1. CaAu6 (C2/c), (010) surface: r2SCAN vacuum work function 3.93 eV